First-principles data

## Ba₄CaZnSe₂O₁₂(101̄1) (space group R3̄m, rhombohedral)
r²SCAN results
remark: may be polar
surface energy γ: 1.1 J/m^2

## YSc₂Ge₆SbTe₁₂(130) (space group C2/m, monoclinic)
r2SCAN+rVV10 results
surface energy γ: 0.5 J/m^2

## Ni₇RhAs₇Se₈S(011) (space group P1, triclinic), NM calculation
r²SCAN results
surface energy γ: 0.5 J/m^2

## Si₅O₂N₂(100) (space group P2₁, monoclinic)
r²SCAN results
surface energy γ: 1.6 J/m^2

## AcPbGe(151) (space group Cmcm, orthorhombic)
r²SCAN results
surface energy γ: 0.6 J/m^2

## Pt₇Zn(211) (space group Fm3̄m, cubic)
r²SCAN results
surface energy γ: 1.9 J/m^2

## CuHf₂N₃(0001) (space group R3̄m, rhombohedral)
r²SCAN results
surface energy γ: 1.4 J/m^2

## KLiAgSbS₄(201) (space group P4̄2₁m, tetragonal)
r2SCAN+rVV10 results
remark: perhaps lowered by a distortion
surface energy γ: 0.4 J/m^2

## L10 NbIr(101)
PBEsol results
surface energy γ: 2.5 J/m^2

## Pb₂V₂O₇(021) (space group C2/m, monoclinic)
r²SCAN results
surface energy γ: 0.3 J/m^2

## AlS₂(100) (space group P4̄m2, tetragonal)
optB86b-vdW results
remark: perhaps lowered by a distortion
surface energy γ: 0.4 J/m^2

## Be₂GaSi₂N₅(101) (space group P2₁, monoclinic)
r²SCAN results
surface energy γ: 2.0 J/m^2